We ran DFT (PBEsol) on a (001)-oriented surface of NbV2Ga2 (space group C2/m) (9.7 Å film) and found that its work function is 3.6 eV. We ran hybrid DFT (HSE06) on a (001)-oriented film of Mg5TiIr6 (about 13 Å thick ({110} on the underlying cubic axes)) and found that its work function is 4.0 eV. When a (001)-oriented surface of Rh2AsSb (space group P21/c) (8.7 Å film) is calculated with r2SCAN+SOC, the work function is 4.7 eV. When a (111)-oriented surface of Pd6Zn2B (space group Fm-3m) (18.3 Å film) is calculated with WC, the work function is 4.7 eV. When the (10-10) surface of SrPd2In (space group P63/mmc) (7.9 Å film) is calculated with DFT (r2SCAN), the work function is 3.2 eV. When a (110)-oriented surface of Hf2NiC (space group Cmcm) (9.8 Å film) is calculated with hybrid DFT (HSE06), the work function is 3.3 eV. We ran DFT (r2SCAN) on a (100)-oriented surface of In2GaTe2Se (space group I4mm) (4.2 Å film) and found that its work function is 5.0 eV. When a (0001)-oriented film of TaAlSi (about 11 Å thick) is calculated with hybrid DFT (HSE06), the work function is 4.0 eV. We ran DFT (r2SCAN) on the (100) surface of PtNi8 (space group I4/mmm) (3.7 Å film) and found that its work function is 4.3 eV. When a (100)-oriented surface of CaNiO3 (space group I4/mcm) (7.6 Å film) is calculated with vdW-DF2 (remark: doubtful), the work function is 6.2 eV. When a (100)-oriented surface of Ti4InGa (space group C2/m) (13.5 Å film) is calculated with DFT (r2SCAN), the work function is 3.9 eV. We ran GAM on a (100)-oriented film of In8Al (about 10 Å thick, with Ga for the outermost In) and found that its work function is 3.8 eV.